Task: estimate the r2SCAN ΔSCF on r2SCAN+rVV10 geometries result for a Cl atom (bonded to Zr, and to Hf of the surface; one of 2 alike) of intact adsorbed ZrCl4 on HfO₂(001) (monoclinic, fluorinated, bridging F: 7.6 nm⁻²) (coverage 0.95 per nm²) (remark: not checked against measurements; one of several forms of this termination; the surface is metastable, as it has a lower form).
Answer: Cl 2p3/2 BE shift (reference: Cl attached to Zr in ZrCl₄ vapor) -1.32 eV, Cl 2p3/2 BE shift, initial-state part (reference: Cl bonded to Zr in gas-phase ZrCl₄) -0.22 eV and final-state contribution to the Cl 2p3/2 core-level shift relative to Cl bonded to Zr in gas-phase ZrCl₄ -1.10 eV